Simulation summary

PBEsol gives MgCd2Zn2Te5 (space group #44) ((001) biaxial strain, ε = -2%) an effective mass of electrons of 0.09 m_e.
PBEsol predicts that Cu2CdTiSe4 (space group I-42m) has an effective mass of electrons of 0.81 m_e.
rev-vdW-DF2 predicts that Mo2SeTe3 (space group #156) ((0001) in-plane biaxial strain of +2.4%, no out-of-plane cell relaxation) has an effective mass of electrons of 0.75 m_e.
PBE gives HfGeO4 (hafnium germanate) (space group #65) an effective mass of electrons of 0.32 m_e.
LDA predicts that WMoO6 (space group #103) ((001) biaxial strain, ε = +0.5%) (remark: doubtful: the result may have an error that comes from the set-up or the analysis) has an effective mass of electrons of 0.23 m_e.
PBE gives Ba2ZrPbO6 (space group #123) an effective mass of electrons of 0.29 m_e.
LDA gives W4S5Se3 (space group #156) ((0001) biaxial strain, ε = -1.5%) an effective mass of electrons of 0.45 m_e.
revPBE gives Li2GeWO6 (space group #83) an effective mass of electrons of 0.31 m_e.